Simulation summary

Calculations on cubic ZrSi<sub>5</sub>N<sub>8</sub> (space group F-43m) (on the lattice of GeSi5N8) with GGA-PBEsol yield a static dielectric constant ε<sub>0</sub> of 14.0.